We ran PBE0-D3(BJ) on the gas-phase reaction [In(iBu)3]2 → 2 In(iBu)3 (remark: the dimer is a loose pair) and found that its dissociation enthalpy at 298 K is 47.6 kJ mol⁻¹ and its ΔS of reaction at T = 298 K and p = 1 bar is 226 J/(mol K). We ran transition-state theory on r²SCAN+rVV10 on the reaction Ti-O + H2O → Ti-OH + H-O of one molecule with one Ti-O bond in a-TiSi2O6 (at one 1.75 Å bond picked for a low transition state, with the attacked Ti bonded to 4 O, and the leaving O to 2 Ti at an angle of 99° to the bond) (remark: not checked against measurements; a learned potential made the glass; other bonds change too; may be several orders of magnitude too high; the search is unsure in glasses with a metal; the attacked bond doesn't fully break; no tunnelling or back reaction) and found that its log10 rate coefficient (s⁻¹, molecule already at the bond, 25 °C) is -1.8. When the point defect Sb_Si in sinoite (disilicon dinitride oxide) (charge -1, atom: Sb with 1 O at 2.07 Å and 3 N at 2.07 to 2.17 Å, part of the defect) is calculated with PBEsol ΔSCF on r²SCAN geometries (remark: such values missed their lab check, which had only other elements), the Sb 3d BE shift referenced to the antimony-on-silicon defect with charge +1 is -3.42 eV. When the reaction Hf* + 4 F* + 2 pyridine(g) → Hf vacancy + HfF4(py)2(g) (py = pyridine) at a top Hf atom (originally bonded to already come out onto the surface, 6.3 Å from its site, and has 6 F) on fluorinated monoclinic HfO2(-111) surface at a F coverage of 18.3 nm⁻² (in a rebuilt form of the surface, 1.31 nm² cell) is calculated with ωB97M-V//r²SCAN+rVV10 (remark: not checked against measurements; the surface has many rebuilt forms, and lower ones may exist; the surface is metastable, as it has a lower form), the total reaction energy per atom removed is 0.66 eV. We ran HSE06 at r²SCAN's lattice on In_Si-Si_i in c-silicon (charge +1, C3v symmetry) and found that its length of the Si–In bond at the defect center in a supercell of 64 lattice sites with single-k-point sampling is 2.495 angstrom. When polar orthorhombic (Pca21) Hf0.5Zr0.5O2 with Ca on 3.12% of the cation sites and compensating vacancies on 1.56% of the O sites ((111) film at 0% biaxial strain, one quasi-random Zr16Hf15CaO63 cell, single domain, axis 1 the long one and 3 along the polarization as counted from fluorite) is calculated with r2SCAN (remark: not checked against measurements), the piezoelectric coefficient e33 is -1.20 C/m², the piezoelectric coefficient e31 is -1.54 C/m², the piezoelectric coefficient e32 is -1.58 C/m², the piezoelectric coefficient e15 is -0.24 C/m² and the piezoelectric coefficient e24 is 0.64 C/m². When a parallel bilayer of SnS2 in AbC CaB stacking (sites lettered from the bottom, anions in capitals) is calculated with optB86b-vdW (remark: not checked against measurements; sensitive to the choice of valence shells), the total energy referenced to the AbC AbC stacking order is 83.51 meV per unit cell and the interlayer separation measured between the facing planes of atoms is 3.673 angstrom. When rutile-phase TiO2 ((111) film at -2% biaxial strain, space group C2/m, the ideal rutile cell's axes a ≤ b) is calculated with LDA (remark: not checked against measurements), the lattice parameter along the a axis is 4.486 angstrom, the b-axis lattice constant is 4.486 angstrom, the lattice parameter c is 2.928 angstrom, the cell volume per formula unit is 29.44 Å3 and the max(abs(α − 90°), abs(β − 90°), abs(γ − 90°)) is 1.3 degrees. When the reaction HBr(g) → Br(surface) + 1/2 H2(g) on aluminum (110) surface, bare before adsorption, with 17.8 × 10¹⁴ Br atoms/cm² adsorbed (0.90 nm² cell) is calculated with RPBE//r²SCAN+rVV10 (remark: r2SCAN+rVV10 missed its lab check; a rebuilt layer, which a real surface needn't reach), the mean energy of reaction for building up this coverage from zero is -0.74 eV. We ran ωB97M-V/C-PCM//B3LYP-D4 on aqueous-phase hydrolysis of the Si–O linkage in Si(OSiH3)2(CH3)-OSiH3, a cluster mimicking a low-dielectric-constant organosilicate, with the assistance of HF (3 further explicit waters, etchant at 1 mol/L, direct path with no adduct) (remark: this method missed its lab check; the change with temperature is unreliable) and found that its log₁₀(k_TST/s⁻¹) per bond (80 °C, [etchant] = 1 M) is -5.9. When the pre-reaction complex of the gas-phase protolysis MoCl5 + CH3OH → Mo(CH3O)Cl4 + HCl (doublet) is calculated with PW6B95-D3(BJ)//ωB97X-D3(BJ) (remark: not checked against measurements), the H_rel (298 K, separated reactants as zero) is -66.4 kJ mol⁻¹. We ran a mean-field microkinetic model on r²SCAN+rVV10//rev-vdW-DF2 (worse than guessing on published processes) on Ru-on-Ru(0001) ALD (thermal, first reactant Ru(cod)(CO)3, second O2, third CH3OH) (doses: 10 Pa for 2 s then 100 Pa for 10 s then 100 Pa for 10 s, with 5 s purges, cod: 1,5-cyclooctadiene) (remark: this model missed its lab check; the model has no sink for the precursor's carbon, so any that stays limits growth; no growth of Ru, with solid RuO2 favoured; that may be false, as this functional puts deposition too far uphill) and found that its net growth per cycle (GPC) of Ru at 100 °C is 0.00 atoms/nm². We ran ωB97M-V//PBE0-D3(BJ) on the gas-phase reaction ScCp2(NH2) → ScCp2 + NH2 (remark: not checked against measurements) and found that its bond-breaking enthalpy at 298 K is 386.5 kJ mol⁻¹, its reaction Gibbs free energy at 298 K and 1 bar is 335 kJ mol⁻¹, its reaction Gibbs free energy at 500 K and 1 bar is 302 kJ mol⁻¹ and its reaction Gibbs free energy at 700 K and 1 bar is 269 kJ mol⁻¹. We ran optB88-vdW//r²SCAN+rVV10 on the reaction Mo(C6H6)2 → C12H11Mo* + H* (by C-H scission) at a full inhibitor layer of bis(dimethylamino)dimethylsilane (bound by SiMe2(NMe2)2 → SiC4H12N* + C2H6N*; 1.3 per nm²), less one molecule per cell, on bare W(110) (1.48 nm² cell) (remark: not checked against measurements; a structure isn't fully relaxed) and found that its energy of the transition state with respect to the separated reactants is -2.92 eV, its TS energy on the inhibited surface relative to that on the uninhibited surface, each at its best site is -0.06 eV and its energy change of reaction from isolated reactants to adsorbed products is -3.55 eV. When CH2CHCH(ads) on Mo5Si3(110) with Si termination is calculated with r²SCAN+rVV10//rev-vdW-DF2 (remark: the same calculation in rev-vdW-DF2 missed its lab check), the E_f (vs. CH4(g), H2(g)) is 2.83 eV. We ran HSE06 on r²SCAN geometries on an O atom (bonded to 1 In and 2 Ga; 2.77 Å from the defect) at interstitial H (charge -1; as a hydroxyl; nearest metals Ga at 2.3 Å, Ga at 2.5 Å, In at 2.7 Å, In at 2.9 Å and Ga at 2.9 Å) in a-InGaZnO4 model prepared by cooling at 3 K/ps (remark: such values missed their lab check; a learned potential made the glass; it may ionize in a larger cell; metals trap two of the electrons, and in HSE06 such forms are almost never as stable as charge +1; includes a lasting rearrangement of the glass) and found that its ¹⁷O quadrupole coupling constant (C_Q) is 5.92 MHz. We ran DD-PBE0 on HSE06 geometries on Cl on N's site in wurtzite AlN [P63mc] (charge -1, spin 1/2, about Cs symmetry, nucleus: Al with 4 N at 1.87 to 1.90 Å, 5.22 Å from the atom with the most spin, mean of 2 alike) (remark: the isotropic part lacks core polarization) and found that its ²⁷Al isotropic hyperfine coupling constant is 11.1 MHz and its ²⁷Al dipolar hyperfine coupling b (A∥ = a_iso + 2b) is 0.48 MHz. When a single Si vacancy at the mixed Ni/Si-terminated NiSi(010) surface (MnP type) (ideal cut) is calculated with RPBE + transition-state theory with r²SCAN vibrations (remark: the same calculation in r2SCAN missed its lab check on pure metals' adatoms; its lowest form is 2 × Si vacancy plus Si on Ni's site plus Ni adatom; a lower form of the defect may exist; this ideal face wouldn't be stable in equilibrium), the lg D_defect (D in cm²/s, 300 °C, along [100]) is -8.0, the base-10 logarithm of the surface mass-transport coefficient δD in cm³ s⁻¹ in the [100] direction at 100 °C, stoichiometric material is -27.5, the base-10 logarithm of the surface mass-transport coefficient δD in cm³ s⁻¹ in the [100] direction at 300 °C, stoichiometric material is -21.3 and the base-10 logarithm of the surface mass-transport coefficient δD in cm³ s⁻¹ in the [100] direction at 400 °C, stoichiometric material is -19.5. When an extra Cu atom in organosilicate glass (SiCOH) with two methyl groups to three Si (charge +1, mean over cells) is calculated with r2SCAN (remark: not checked against measurements; the glass is a bond-switching model), the barrier to diffuse 10 Å from its lowest-energy site is 0.78 eV. We ran HSE06 (partly with r²SCAN force constants) + T-matrix and Boltzmann transport on the point defect Al_B in zinc blende boron phosphide [No. 216] (neutral, 1e20 defects/cm³) (remark: the same calculation in r2SCAN missed its lab check) and found that its lattice contribution to the thermal conductivity at 200 K is 411 W/(m·K), its lattice contribution to the thermal conductivity at 400 K is 178 W/(m·K) and its lattice contribution to the thermal conductivity at 600 K is 122 W/(m·K). When the gas-phase dissociative electron attachment e⁻ + TiCl4(PMe3) → TiCl3(PMe3) + Cl⁻ is calculated with B2GP-PLYP-D3(BJ)//ωB97X-D3(BJ) (remark: not checked against measurements), the 0 K thermochemical threshold energy is -0.07 eV. When B_Si-F_O in tetragonal HfSiO4 (hafnium silicate) [No. 141] (charge 0, Cs symmetry, local vibrational mode: the highest of 3) is calculated with r2SCAN, the KE(defect B)/KE(mode) is 0.67, the normalized kinetic energy distribution (KED) weight in the mode for a neighboring O atom 1.39 Å away from the defect's B is 0.12, the fractional contribution to the mode's kinetic energy from the larger contributor of 2 oxygen atoms 1.40 Å from the defect's boron is 0.06, the proportion of the vibrational mode's kinetic energy carried by an O neighbour 1.40 Å away from the B of the defect (lesser share of 2 such neighbours) is 0.06 and the polar angle θ of the displacement relative to c (defect B) is 25 degrees. When an O atom (bonded to 3 Ga at 1.84 to 1.94 Å) in amorphous In-Ga-Zn oxide (In:Ga:Zn = 1:3:2) (defect-free, quenched sample 3) is calculated with r²SCAN with semicore states (remark: such values missed their lab check; a learned potential made the glass), the ¹⁷O quadrupole coupling constant (C_Q) is 4.39 MHz. We ran r2SCAN on a Zn atom (bonded to 5 O; to 4 O without the defect; 3.62 Å from the defect) at an O vacancy holding one H (charge +1; as H on metal; the missing O was bonded to 1 In and 2 Ga; nearest metals Ga at 1.8 Å, In at 2.2 Å, Ga at 2.9 Å, Ga at 3.4 Å and Ga at 3.6 Å) in In-Ga-Zn oxide (amorphous, 2:3:1 metal atomic ratio) (remark: not checked against measurements; a learned potential made the glass; includes a lasting rearrangement of the glass; without the cell's charged background, about 0.2 eV higher per unit of positive charge; with the core hole its sign may differ) and found that its initial-state Zn 1s core-level binding energy shift relative to the Zn average in the defect-free film is 0.18 eV and its initial-state chemical shift of the Zn 1s XPS binding energy from the same atom's defect-free value is -0.10 eV. When breakdown of Ni(PF3)2 already adsorbed on Al/Ni-terminated NiAl(110) into Ni(PF3)* and PF3* is calculated with rev-vdW-DF2, the breaking Ni-P bond distance at the TS is 2.59 angstrom, the magnitude of the imaginary vibrational wavenumber at the saddle point, slab kept rigid is 63 1/cm, the total net Bader charge of the adsorbed species in the TS geometry is -0.65 e and the zero-point vibrational energy correction to the forward reaction barrier is -0.02 eV. We ran PBE0-D3(BJ)//ωB97X-D3(BJ) on the gas-phase dissociative ionization e⁻ + SiBr(NMe2)2 → Si(NMe2)2⁺ + Br + 2 e⁻ (remark: not checked against measurements) and found that its 0 K thermochemical threshold energy is 9.75 eV. We ran DD-PBE0 on a single N-for-O substitution in an amorphous oxide with cation composition In:Ga:Zn = 1:4:1 (at an O site originally bonded to Ga at 1.81 Å, Ga at 1.87 Å, Zn at 1.94 Å) (remark: a learned potential made the glass; not checked against measurements, and a related check on crystals missed; a single hole may be bound too weakly; one site in one model) and found that its effective correlation energy U is 0.19 eV. We ran r²SCAN+rVV10 on H2 adsorbed on a full inhibitor layer of butylphosphonic acid (bound by BuPO3H2 + OH* → PC4H10O3* + H2O; 0.7 per nm²) on amorphous SiO2 with a methylated surface, used as a model of SiOCH, having 2.8 Si-CH3 and 1.4 OH per square nanometer (1.45 nm² cell) (remark: one patch of a glass that a learned potential made; the slab may have a lower form) and found that its shift in the slab cell's dipole moment caused by adsorption (positive end towards vacuum counted as positive) is 0.00 e Å, its ZPVE contribution to the adsorption energy is 0.07 eV and its ΔS_ads^harm at 250 °C, 1 bar is -82 J/(mol K). We ran r2SCAN on O vacancy in the vicinity of the a-In3GaZn2O8/a-Al2O3 interface (6.7 Å into the amorphous In3GaZn2O8 from interface 2, total charge 0, reaction: the O vacancy + H2 → 2 H on its cations) (remark: one path at one site in one model; an end point may not be fully relaxed; more than one step, with one saddle converged; the path dips below its start; only H's modes are counted; not checked against measurements) and found that its vibrational zero-point term in the forward activation barrier for ¹H is -0.183 eV, its zero-point energy contribution to the forward reaction barrier for deuterium is -0.130 eV, its ΔZPE of the reverse barrier with hydrogen is -0.064 eV, its zero-point energy correction to the reverse barrier for deuterium is -0.045 eV, its zero-point energy of the products minus that of the reactants, with hydrogen is -0.119 eV and its zero-point energy correction to the reaction energy, with deuterium is -0.084 eV. When the etch step (*Ge)2(*GeCl)GeCl + HCl(g) → (*Ge)2GeCl2 + *GeHCl (HCl breaking the Ge-Ge dimer bond) on Ge(100)-(2×1), with one Cl on each dimer atom (1.28 nm² cell) is calculated with transition-state theory on HSE06-D3(BJ)//r²SCAN+rVV10 with a ωB97M-V cluster correction (remark: r2SCAN+rVV10 missed its lab check on barriers), the log10 of the rate per vacant site in s⁻¹ for barrier crossing from the gas phase, 1 Torr and 25 °C is -23.8, the log10 of the rate per vacant site in s⁻¹ for barrier crossing from the gas phase, 1 Torr and 250 °C is -12.3, the log10 of the rate per vacant site in s⁻¹ for barrier crossing from the gas phase, 1 Torr and 600 °C is -6.1 and the log10 of the kinetic constant in s⁻¹ for the adsorbed molecule passing over the barrier at 25 °C is -17.1. When the gas-phase reaction Ru(C6H6) + Si(OH)3(Si(OH)3) → Ru(Si(OH)3)2(C6H6) (second reactant: a molecular model of an oxygen vacancy, which is an Si-Si bond; surface modeled: silica) is calculated with ωB97X-D3(BJ), the reacting Si–Si bond distance in reactant 2 is 2.32 angstrom, the Mayer bond index of the reacting Si–Si bond of the second reactant is 0.88 and the Hirshfeld charge of the reacting Si atom in the second reactant is 0.42 e. When Ag-doped Σ7 (321)[-111] symmetric tilt grain boundary in bcc Mo (substituting for Mo 2.3 Å from the boundary plane, one solute atom per 0.93 nm²) is calculated with r2SCAN (remark: this method missed its lab check), the dopant or impurity segregation energy, bulk Mo substitutional site as zero (negative if trapped) is -0.46 eV.